Compound; Case; Functional; Remark; Result
amorphous indium gallium zinc oxide with an atomic ratio of In:Ga:Zn = 3:1:1; defect-free, quenched sample 5; LAK ΔSCF on r2SCAN geometries; "such values missed their lab check; a learned potential made the glass"; "shift of the mean ΔBE (O 1s − In 3d) from its value in crystalline In2O3 0.05 eV; shift in the mean binding-energy separation (O 1s minus Ga 2p) with respect to crystalline β-Ga2O3 -0.39 eV; shift of the mean ΔBE (O 1s − Zn 2p) from its value in crystalline ZnO -0.50 eV"
amorphous indium gallium zinc oxide with an atomic ratio of In:Ga:Zn = 1:3:2; defect-free, quenched sample 8; r2SCAN ΔSCF; "such values missed their lab check; a learned potential made the glass"; "shift of the mean ΔBE (O 1s − In 3d) from its value in crystalline In2O3 0.35 eV; shift in the mean binding-energy separation (O 1s minus Ga 2p) with respect to crystalline β-Ga2O3 -0.09 eV; shift of the mean ΔBE (O 1s − Zn 2p) from its value in crystalline ZnO -0.23 eV"
indium gallium oxide (amorphous, 1 In per 2 Ga); defect-free, quenched sample 5; r2SCAN ΔSCF; "such values missed their lab check; a learned potential made the glass"; "shift of the mean ΔBE (O 1s − In 3d) from its value in crystalline In2O3 0.08 eV; shift in the mean binding-energy separation (O 1s minus Ga 2p) with respect to crystalline β-Ga2O3 -0.30 eV"
amorphous indium gallium zinc oxide with an atomic ratio of In:Ga:Zn = 1:1:4; defect-free, quenched sample 5; r2SCAN ΔSCF; "such values missed their lab check; a learned potential made the glass"; "shift of the mean ΔBE (O 1s − In 3d) from its value in crystalline In2O3 0.17 eV; shift in the mean binding-energy separation (O 1s minus Ga 2p) with respect to crystalline β-Ga2O3 -0.14 eV; shift of the mean ΔBE (O 1s − Zn 2p) from its value in crystalline ZnO -0.27 eV"